DFT results

GeTaW (space group #107); r2SCAN; bulk elastic modulus: 219 GPa
zinc-blende mercury(II) selenide (space group #216); PBEsol; bulk elastic modulus: 52 GPa [lab value: bulk modulus = 53.8 GPa]
scandium monoselenide (space group #194), on the lattice of ScTe; PET-OMAD-S (machine-learned potential); bulk elastic modulus: 30 GPa
C₂HfSi (space group #160); optB88-vdW (remark: doubtful: the cell is unstable against strain in DFT); bulk elastic modulus: 169 GPa
molybdenum, at 7.5 GPa; PBEsol; bulk elastic modulus: 312 GPa [lab value: Mo (Im-3m) at ambient pressure: bulk modulus = 261 GPa (293 K)]
InGaSb2 (space group P4/mmm); MACE-MPA-0 (machine-learned potential); bulk elastic modulus: 48 GPa
potassium iodide (space group #225), at 4 GPa; PET-OMAD-S (machine-learned potential); bulk elastic modulus: 30 GPa [lab value: KI (NaCl structure, Fm-3m) at ambient pressure: bulk modulus = 11.7 GPa (298 K, adiabatic)]
dicopper antimonide (space group #129); PET-OMAD-S (machine-learned potential); bulk elastic modulus: 98 GPa